First-principles data

PBEsol run on orthorhombic Si4C (Imm2), Va_Si⁰ defect (site 5 of 5), supercell size: 30 atoms, chemical potential limit: C-rich finished: defect formation energy = 2.36 eV
r2SCAN run on rhombohedral Rb2KAu3Bi2 (R-3m), Au_i⁰ defect, 32-atom host supercell, chemical potentials taken from the elemental phases (remark: doubtful) finished: defect formation energy = 0.96 eV
r2SCAN run on triclinic Au7Ag3 (P-1), Ag_Au⁰ defect (site 1 of 4), supercell size: 30 atoms, chemical potential limit: Ag-rich finished: defect formation energy = -0.16 eV
r²SCAN+rVV10 run on W2SSeTe2 (P3m1), neutral Se vacancy, 24-atom cell, from the pure elements finished: defect formation energy = 3.79 eV
PET-OMat-S (machine-learned potential) run on InAl2Sb3 (Pm), neutral In-on-Al antisite (site 1 of 4), 48-atom cell, from the pure elements finished: defect formation energy = 0.12 eV
rMS-RPBEl run on triclinic Y6RuI10 (P-1), Y_i⁰ defect, 34-atom host supercell, chemical potentials taken from the elemental phases (remark: doubtful: it includes the strain energy of another functional's geometry) finished: defect formation energy = 0.87 eV
MS-PBEl run on Pt5NiGeSi2 (Cm), neutral Pt vacancy (11-fold site), 27-atom cell, from the pure elements (remark: doubtful: it includes the strain energy of another functional's geometry) finished: defect formation energy = 0.70 eV
r2SCAN run on monoclinic NaHgSe (C2/m), Na_Hg⁰ defect, 24-atom host supercell, chemical potentials taken from the elemental phases finished: defect formation energy = -0.19 eV
BEEF-vdW run on hexagonal NiCu15 (P-6m2), H_i⁰ defect, supercell size: 48 atoms, chemical potential limit: Cu-rich (remark: doubtful: it includes the strain energy of another functional's geometry) finished: defect formation energy = 0.56 eV
PBEsol run on tetragonal Cs2GeI4 (I4/mmm), I_Ge⁰ defect, 35-atom host supercell, chemical potentials taken from the elemental phases finished: defect formation energy = 1.99 eV
r²SCAN+D3(BJ) run on Pt2SSe3 (P3m1), neutral S interstitial, 24-atom cell, from the pure elements finished: defect formation energy = 1.34 eV
HSE06 run on orthorhombic ordered Ga0.75Al0.25As0.875Sb0.125 (Pmm2), Va_As⁰ defect (site 2 of 4), 32-atom host supercell, chemical potentials taken from the elemental phases (remark: doubtful: it includes the strain energy of another functional's geometry) finished: defect formation energy = 4.19 eV
rVV10 run on triclinic AgCN4H4 (P-1), Va_H⁰ defect (site 3 of 4), 40-atom host supercell, chemical potentials taken from the elemental phases finished: defect formation energy = 1.90 eV
PBEsol run on orthorhombic TiMo5PtAl (Pmm2), Al_Ti⁰ defect, 32-atom host supercell, chemical potentials taken from the elemental phases finished: defect formation energy = 0.59 eV
r2SCAN run on cubic antiperovskite rubidium auride oxide, H_i⁰ defect, 40-atom host supercell, chemical potentials taken from the elemental phases finished: defect formation energy = 0.96 eV
PBEsol run on hexagonal Nb4GaC2P (P-6m2), Va_P⁰ defect, 32-atom host supercell, chemical potentials taken from the elemental phases finished: defect formation energy = 2.86 eV
BLYP run on orthorhombic In2AlSb3 (Pmmn), F_i⁰ defect, 24-atom host supercell, chemical potentials taken from the elemental phases (remark: doubtful: it includes the strain energy of another functional's geometry) finished: defect formation energy = -2.96 eV
LDA run on Ni2CuAl4 (R3m), neutral Ni vacancy (next to 6 Al and 6 Ni), 28-atom cell, from the pure elements (remark: doubtful: it includes the strain energy of another functional's geometry) finished: defect formation energy = 1.68 eV
PBEsol run on monoclinic Ca5MgS6 (C2/m), O_i⁰ defect, 36-atom host supercell, chemical potentials taken from the elemental phases finished: defect formation energy = -0.93 eV
HSE06 run on trigonal Zr3PdCu2Al3 (P31m), Cu_Al⁰ defect, 27-atom host supercell, chemical potentials taken from the elemental phases (remark: doubtful: it includes the strain energy of another functional's geometry) finished: defect formation energy = 1.48 eV
PBEsol run on cubic Ir7Zn (Fm-3m), Va_Ir⁰ defect (next to 10 Ir and 2 Zn), supercell size: 32 atoms, chemical potential limit: Zn-rich (remark: doubtful) finished: defect formation energy = 1.92 eV
HSE06 run on Y4Rh3Bi8 (P-4m2), neutral Y-on-Bi antisite (site 2 of 4), 30-atom cell, from the pure elements (remark: doubtful: it includes the strain energy of another functional's geometry) finished: defect formation energy = -0.36 eV
PBEsol run on orthorhombic Sc2IrPt (Cmmm), H_i⁰ defect, 32-atom host supercell, chemical potentials taken from the elemental phases finished: defect formation energy = -0.13 eV
r2SCAN run on trigonal HfPtGe (P31m), Va_Ge⁰ defect (next to 3 Hf and 6 Pt), 27-atom host supercell, chemical potentials taken from the elemental phases finished: defect formation energy = 0.59 eV